Within r²SCAN on HSE06 geometries, a pair made of a silicon dopant on a gallium site and a gallium monovacancy in cubic GaAs (charge -1, spin 1/2, about C1 symmetry, nucleus: As with 4 Ga at 2.45 to 2.47 Å, 4.09 Å from the atom with the most spin) (remark: the isotropic part lacks core polarization; in a test radical the isotropic part was over 25% off the all-electron value) is found to have an A<sub>iso</sub>(⁷⁵As) of 21.0 MHz and a b(⁷⁵As) (anisotropic hf term, A∥ = a + 2b) of 14.0 MHz.